DFT results

Calculations on PdSiSe3 in C2/m, monoclinic with r2SCAN+rVV10 yield a Pugh's ductility index (B/G) of 2.06, a compressional wave velocity of 2.87 km/s, a transverse elastic wave velocity v_t of 1.56 km/s, an average acoustic velocity of 1.74 km/s, a Θ_D of 180 K and a lower limit of lattice thermal conductivity of 0.40 W/(m K).
With r²SCAN, we obtain for ZnIr2Hf in P4/mmm, tetragonal (remark: elastically unstable) an elastic modulus c11 of 214 GPa, an elastic modulus c12 of 308 GPa, an elastic modulus c13 of 154 GPa, an elastic modulus c33 of 389 GPa, an elastic modulus c44 of 101 GPa and an elastic modulus c66 of 132 GPa.
Calculations on PtRhAc4Br2 in P2/m, monoclinic with r2SCAN+rVV10 yield an interband ε_2 averaged over 800–2500 nm of 16.
Calculations on ZrFeSr2O6 in P4/mmm, tetragonal with r2SCAN+U yield a saturation magnetization of 0.36 T and a spin polarisation at the Fermi level of 100 %.
With r²SCAN, we obtain for Pd8Fe2Sb in C2/m, monoclinic an elastic modulus c11 of 243 GPa, an elastic modulus c12 of 143 GPa, an elastic modulus c13 of 117 GPa, an elastic modulus c22 of 208 GPa, an elastic modulus c23 of 141 GPa and an elastic modulus c33 of 241 GPa.
Calculations on WRuB in Pnma with r²SCAN yield an electric field gradient V_zz at B of -0.46 ×10²¹ V/m², an EFG asymmetry parameter η at the B site of 0.66, a magnitude of C_Q(B) of 0.453 MHz and a highest nuclear quadrupole resonance frequency of boron of 0.242 MHz.
Calculations on Lu2GeI2 in R-3m with r2SCAN+rVV10 shifted to the HSE06 gap yield a refractive index for 589 nm light polarised normal to the c axis of 2.76 and a refractive index at 589 nm for light polarized along c of 3.18.
Calculations on GaMnTaC in P-3m1, trigonal with r²SCAN yield a mean atomic volume of 12.9 Å³ per atom.